H-terminated Ge(110) (one H per top Ge) with 4.4 O per nm² adsorbed, in-plane supercell area: 1.36 nm2; HSE06//r2SCAN+rVV10 (remark: r2SCAN+rVV10 missed its lab check on level shifts); vacuum level offset between the modified and unmodified surfaces (modified minus unmodified), referenced to the bulk-like region of the slab 0.85 eV